Computed values

the reaction Si2H6* + Cl* → SiH3SiH2* + HCl* on Ir(111) precovered with 7.8 Cl per nm², 1.03 nm² cell by optB88-vdW//rev-vdW-DF2 (remark: the same calculation in rev-vdW-DF2 missed its lab check on clean surfaces' barriers; a bond is so stretched that an adsorbate may be little more than its pieces; the layer rearranges into a higher form than its reference, and a lower one may exist; the search may have missed a lower arrangement of the layer; no saddle was found on the path) => peak energy of the proposed pathway relative to the adsorbed products at infinite separation 1.24 eV